Computed values

α-quartz SiO2 (P3221), interstitial Fe, net spin 3 μB at charge +1 and 4 μB at charge 0, in a metastable form at charge +1 / r2SCAN meta-GGA (remark: the spin is unsure; one vibration describes it poorly; from an extrapolated curve; such values missed their lab check) / Huang Rhys factor (charge 0, from the geometry of charge +1): 78
monoclinic HfO2 (P21/c), interstitial N, net spin 0 μB at charge -1 and 1 μB at charge -2 / HSE06 hybrid DFT (remark: one charge is never the lowest (negative U); one vibration describes it poorly; such values missed their lab check) / Huang Rhys factor (charge -1, from the geometry of charge -2): 90 / effective phonon energy (charge -1, along the -1/-2 configuration coordinate): 32 meV / effective phonon energy (charge -2, along the -1/-2 configuration coordinate): 30 meV